Computed values

formula, system, method, remark, result
decomposition of adsorbed COH to adsorbed OH and adsorbed atomic carbon on the Ir(211) surface, -, rev-vdW-DF2, this method missed its lab check, Ea from the adsorbed reactant 1.30 eV
SiF3I* → SiF3* + I* on the Si-terminated tetragonal MoSi2(112) surface, -, optB88-vdW//rev-vdW-DF2, the same calculation in rev-vdW-DF2 missed its lab check, Ea from the adsorbed reactant 0.31 eV; saddle-point energy with respect to the gaseous reactant -0.15 eV
the reaction Al(CH3CH(CH2)CH3)2(hfac)* → Al(CH3CH(CH2)CH3)(hfac)* + CH3CH(CH2)CH3* on Al-terminated θ-CuAl2(001), hfac: hexafluoroacetylacetonate, optB88-vdW//rev-vdW-DF2, the same calculation in rev-vdW-DF2 missed its lab check; further bonds break past the saddle, Ea from the adsorbed reactant 0.55 eV; saddle-point energy with respect to the gaseous reactant -2.44 eV
the reaction MoO2NBr* → MoO2N* + Br* on Mo/N-terminated β-Mo2N(001), -, optB88-vdW//rev-vdW-DF2, the same calculation in rev-vdW-DF2 missed its lab check, Ea from the adsorbed reactant 0.02 eV